Simulation summary

At the rev-vdW-DF2 level, freestanding monolayer 2H-MoTe₂ with CH at the Te site (remark: a carrier spreads over the cell; not checked against measurements) shows a formation energy when neutral (from graphite, H2 gas and solid Te) of 1.79 eV.
According to r²SCAN+rVV10, free-standing 1T-ZrSe₂ monolayer with Br at the Se site (remark: depends on the cell's size; a lower bound, as the guest's own compounds aren't counted; not checked against measurements) has a zero-charge defect formation energy, zirconium-rich growth conditions, solid Br as reference phase of -2.41 eV and a zero-charge defect formation energy, selenium-rich growth conditions, solid Br as reference phase of -0.17 eV.
At the r²SCAN+rVV10 level, substitutional Nb on the S site in freestanding 2H-MoS₂ monolayer (remark: not checked against measurements) shows an energy of formation of the charge-neutral defect, using elemental bcc Nb and α-phase S as references of 4.17 eV.
According to r²SCAN+rVV10, Cu adatom on free-standing phosphorene (remark: not checked against measurements) has an E^f[D^0] with fcc Cu as the Cu reservoir of 1.54 eV.